Calculated properties

We ran PBEsol on the band of the bend of H bonded to two Si (mixed with the bend of SiH bonded to two Si; the higher in wavenumber of 2 such; one mode per cell) at the reacting site after the step H* + H* → H2(g) (with both atoms from the first of two neighbouring top atoms that aren't dimerised (SiH-H and SiH-H); each site atom also has an outer H) on (2×1) phase of H-covered Si(001) (2.4 nm² per periodic cell) (remark: the product may have lower forms) and found that its harm. freq. is 793 1/cm.

We ran HSE06 at r2SCAN's lattice on the F-H pair (F_{i}–H_{i}) in monoclinic HfO2 in P2_1/c (charge 0, C1 symmetry, local vibrational mode: the 2nd highest of 2, a bend or wag of H across its bond to O) and found that its harm. freq. is 947 1/cm.

We ran PBEsol on the band of the C-H stretch of CH3 bonded to N (2 modes per cell) at the reacting site before the step O-H* + O-SiMe2(NMe2)* → (O)2SiMe2* + HNMe2 (earlier: SiMe2(NMe2)2 binds at O-H and loses NMe2 as HNMe2) on amorphous SiO2 with 4.1 OH per nm² (1.5 nm² cell) (remark: such values missed their lab check in r2SCAN+rVV10; one small patch, and a learned potential made the glass) and found that its mean harmonic wavenumber weighted by IR intensity is 2982 1/cm.

We ran PBEsol on the band of the symmetric C-H stretch of CH3 bonded to C (3 modes per cell) at the reacting site after the step Hf(NEtMe)4 → Hf(NEtMe)3* + NEtMe* on adsorbate-free β-Si3N4(0001) surface (1.5 nm² per periodic cell) (remark: such values missed their lab check in r2SCAN+rVV10; the product may have lower forms) and found that its mean harmonic wavenumber weighted by IR intensity is 2946 1/cm.

We ran HSE06 at r2SCAN's lattice on the P-N pair (P_{C}–N_{i}) in 4H-CSi (4H polytype, charge 0, C1 symmetry, local vibrational mode: the highest of 2 found about its light atoms, an asymmetric C-N-Si stretch) and found that its harm. freq. is 1347 1/cm.

When the O-H pair (O_{N}–H_{i}) in wurtzite AlN (charge 0, Cs symmetry, local vibrational mode: the 3rd highest of 3) is calculated with HSE06 at r2SCAN's lattice, the harm. freq. is 1279 1/cm.

We ran PBEsol on the H interstitial (H_{i}) in 2H-MoS2 in P6_3/mmc (2H polytype, at the measured lattice, charge -1, Cs symmetry, local vibrational mode: the highest of 3, mainly a stretch of S-H) (remark: rough, as the stretch pulls hard on its neighbours) and found that its harm. freq. is 1468 1/cm.

We ran rev-vdW-DF2 on the band of the rock of CH3 bonded to Si (mixed with the antisymmetric Si-C stretch of CH3 bonded to Si; the 3rd highest in wavenumber of 3 such; 3 modes per cell) at the reacting site after the step O-H* + SiMe3(NMe2) → O-SiMe3* + HNMe2 on Ge(100)-(2×1), with one OH and one H on each dimer, and every OH on the same side of the row (1.3 nm² cell) (remark: the product may have lower forms) and found that its mean harmonic wavenumber weighted by IR intensity is 670 1/cm.

We ran RPBE at r2SCAN's lattice on the C-Y pair (C_{Al}–Y_{Al}) in α-Al2O3 in R-3c (charge +1, C1 symmetry, local vibrational mode: the highest of 3) (remark: its lab check passed, but had no case like this) and found that its harm. freq. is 1404 1/cm.

We ran ωB97X-D3(BJ) on gaseous CClI2⁻ (singlet, anion of: chlorodiiodomethyl radical) and found that its harmonic vibrational frequency of mode 1 of 6 (ascending order) is 106 1/cm, its harmonic vibrational frequency of mode 2 of 6 (ascending order) is 156 1/cm, its harmonic vibrational frequency of mode 3 of 6 (ascending order) is 211 1/cm, its harmonic vibrational frequency of mode 4 of 6 (ascending order) is 438 1/cm, its harmonic vibrational frequency of mode 5 of 6 (ascending order) is 499 1/cm and its harmonic vibrational frequency of mode 6 of 6 (ascending order) is 590 1/cm.